First-principles data

crystal  symmetry  case  theory  substitution energy E_sub [eV]
HfNiAuAl  P-3m1  Zr substituting for Hf, 1 in 8  MACE-MPA-0 (machine-learned potential)  -0.04